AgAs2Na in Pna21, #33
functional: r²SCAN
enthalpy of formation: -0.2 eV/atom

Ag2O7Te2 in Imma, #74
functional: r²SCAN
enthalpy of formation: -0.8 eV/atom